{"formula": "cubic yttrium oxide", "case": "oxygen–zirconium defect pair (Oᵢ–Zr_{Y}), charge +1, C1 symmetry", "xc": "RPBE at r²SCAN's lattice", "bond length O-O (at the defect) [Å]": 1.488}
{"formula": "α-cristobalite SiO₂(101) with 4.9 Q³ silanols/nm²", "case": "O atom (in C3H11AlNO3; bonded to O and Al; accepting an H bond from O) of the adsorbed product of the step O-AlH2(NMe3)* + O3 → O-AlH(NMe3)(OOOH)* (earlier: AlH3(NMe3) binds at O-H and loses H as H2), coverage 0.61 per nm²", "xc": "r²SCAN+rVV10", "remark": "the product may have lower forms", "bond length O-O [Å]": 1.43, "bond length O-Al [Å]": 1.80, "hydrogen-bond length from H to its acceptor (accepted from O) [Å]": 1.72, "height above the adsorbate-free surface's top heavy atom [Å]": 1.5}
{"formula": "hexagonal lanthanum oxide", "case": "oxygen–zirconium defect pair (Oᵢ–Zr_{La}), charge +2, at a 6-fold site of O, C1 symmetry", "xc": "HSE06 at r²SCAN's lattice", "bond length O-O (at the defect) [Å]": 1.321}
{"formula": "pristine GaN(101̄0)", "case": "O atom (bonded to O, and to Ga of the surface) of intact adsorbed O3, coverage 1.01 per nm²", "xc": "r²SCAN+rVV10", "remark": "at best metastable, as a reacted form is lower", "bond length O-O [Å]": 1.42, "bond length O-Ga (to the surface) [Å]": 1.85, "height above the adsorbate-free surface's top heavy atom [Å]": 1.8}